{"formula": "clean (100) facet of the cubic polymorph of TaN (distorted structure)", "case": "surface N atom (bonded to 5 Ta, and to Si of the adsorbate; 0.6 Å below the adsorbate-free surface's top heavy atom) beside intact adsorbed SiH2(NEt2)2, coverage 0.65 × 10¹⁴ cm⁻²", "xc": "r2SCAN+rVV10", "remark": "the thin slab distorts; the surface is metastable, as it has a lower form", "shortest N-Ta bond distance [Å]": 2.25, "largest bond length d(N–Ta) [Å]": 2.41, "d(N–Si_ads) [Å]": 1.74}